Calculated properties

With r2SCAN, we obtain for monoclinic Mg2Cd2Te3S (Pm) a mean high-frequency relative permittivity of 5.314 and a mean long-wavelength refractive index of 2.305.
Calculations on tetragonal Mg2AgGaTe4 (I-42m) with PBEsol (remark: doubtful) yield a mean high-frequency relative permittivity of 8.011 and a mean long-wavelength refractive index of 2.830.
Calculations on trigonal InSiO3 (P-31m) with HLE16 yield a mean high-frequency relative permittivity of 3.181, a mean long-wavelength refractive index of 1.784 and a birefringence (n_e − n_o) of 0.037.
Calculations on rhombohedral KClF2 (R-3m) with LDA yield a mean high-frequency relative permittivity of 2.111, a mean long-wavelength refractive index of 1.453 and a birefringence (n_e − n_o) of 0.263.
With r2SCAN+D3(BJ)-ATM, we obtain for tetragonal MgY2SiO6 (I4/m) (at the lattice parameters of MgLa2SiO6) a mean high-frequency relative permittivity of 4.019, a mean long-wavelength refractive index of 2.005 and a birefringence (n_e − n_o) of 0.100.
Calculations on rhombohedral LiIrSe2 (R-3m) (at the lattice parameters of LiIrS2) with r2SCAN (remark: doubtful) yield a mean high-frequency relative permittivity of 12.53 and a mean long-wavelength refractive index of 3.539.
Calculations on orthorhombic SrCa2SSe2 (Immm) with r2SCAN+D3(BJ) yield a mean high-frequency relative permittivity of 4.807 and a mean long-wavelength refractive index of 2.193.
Calculations on cubic Ba2ZrPbO6 (Fm-3m) with r2SCAN yield a mean high-frequency relative permittivity of 4.730, a mean long-wavelength refractive index of 2.175 and a birefringence (n_e − n_o) of 0.000.
Calculations on orthorhombic CsHg2GaSe4 (I222) with r2SCAN yield a mean high-frequency relative permittivity of 5.230 and a mean long-wavelength refractive index of 2.287.
Calculations on rhombohedral SrSnS2 (R-3m) with PBEsol (remark: doubtful) yield a mean high-frequency relative permittivity of 8.239 and a mean long-wavelength refractive index of 2.870.
With PBEsol, we obtain for monoclinic InGaSTe (Pm) (remark: doubtful) a mean high-frequency relative permittivity of 14.30 and a mean long-wavelength refractive index of 3.782.
With r2SCAN+D3(BJ)-ATM, we obtain for monoclinic Ba2Bi2S5 (C2/m) a mean high-frequency relative permittivity of 8.433 and a mean long-wavelength refractive index of 2.904.
Calculations on rhombohedral Ba3Y4O9 (R3) with PBEsol yield a mean high-frequency relative permittivity of 4.276, a mean long-wavelength refractive index of 2.068 and a birefringence (n_e − n_o) of 0.024.
With PBEsol, we obtain for monoclinic Ba8P4SO (C2/m) (remark: doubtful) a mean high-frequency relative permittivity of 8.649 and a mean long-wavelength refractive index of 2.941.
Calculations on tetragonal HfSi3C4 (P-4m2) with r2SCAN (remark: doubtful) yield a mean high-frequency relative permittivity of 8.582 and a mean long-wavelength refractive index of 2.930.
With r2SCAN+D3(BJ)-ATM, we obtain for CdZn3W4O16 (P2) (+1% biaxial strain in the (100) plane) a mean high-frequency relative permittivity of 4.768 and a mean long-wavelength refractive index of 2.184.